Calculated properties

Crystal; Space group; System; Theory; Result
GeSiW; Cm, No. 8; +3% uniaxial strain along [010], other dimensions held; MACE-MPA-0 (machine-learned potential); "E_strain 18.71 meV/atom; applied uniaxial stress (σ > 0 for tension) 13.28 GPa"
CoFe6; C2/m, No. 12; +0.8% biaxial strain in the (001) plane; EAM (force field); "E_strain 1.699 meV/atom; average of the two in-plane principal stresses (tension taken as positive) 2.886 GPa"
Ge7Si5; P3m1; +3% biaxial strain in the (10-10) plane, other dimensions held; GFN1-xTB (tight binding); "E_strain 20.84 meV/atom; average of the two in-plane principal stresses (tension taken as positive) 4.325 GPa"
F6K2NaSc; P4/mmm, No. 123; +1.6% biaxial strain in the (110) plane, other dimensions held; PET-OMat-S (machine-learned potential); "E_strain 2.541 meV/atom; average of the two in-plane principal stresses (tension taken as positive) 1.502 GPa"